Calculated properties

body-centred cubic W(110) contact with a 7-atomic-layer rocksalt-structure TiN(111) interlayer, Ti-terminated, listed bottom to top, 10:9:10 surface-cell match, strain ≤ 1.3%, close-packed rows parallel / DFT (r2SCAN) (remark: an idealized interface) / lower tungsten net Bader charge per unit area: -6.5 e/nm² / total Bader net charge of the TiN divided by cross-sectional area: 12.9 e/nm² / net Bader charge per unit area of the upper W: -6.5 e/nm²
bcc W(110) / one sheet of 2H-TaS2 / bcc W(110) junction, listed from the bottom up, matched at 11:8:11 surface cells, strained by up to 2%, each crystal's close-packed rows turned from the last one's by 11° then 11°, taking the sheet's zigzag rows / r2SCAN+rVV10 (remark: an idealized interface) / lower tungsten net Bader charge per unit area: 3.4 e/nm² / net Bader charge per area of the 2H-TaS2: -6.9 e/nm² / net Bader charge per unit area of the upper W: 3.4 e/nm²
the bcc W(110) / 3 atomic planes of Ta-terminated rock-salt TaN(111) / bcc W(110) junction, listed from the bottom up, matched at 6:5:6 surface cells, strained by up to 1.3%, each crystal's close-packed rows turned from the last one's by 19° then 19° / DFT (r2SCAN) (remark: an idealized interface) / lower tungsten net Bader charge per unit area: -2.6 e/nm² / total Bader net charge of the TaN divided by cross-sectional area: 5.1 e/nm² / net Bader charge per unit area of the upper W: -2.6 e/nm²
bcc W(110) / C11b MoSi2(110) junction, written bottom/top, 10:4 surface unit cells matched, mismatch strain up to 0.6%, each crystal twisted by 4° from the previous one (close-packed rows) / DFT (r2SCAN) (remark: an idealized interface) / lower tungsten net Bader charge per unit area: 1.4 e/nm² / net Bader charge per area σ_Bader of the upper MoSi2: -1.4 e/nm²